{"compound": "SnSiO₄", "space_group": "R3m", "method": "r2SCAN meta-GGA", "conduction-band effective mass [m_e]": 0.59}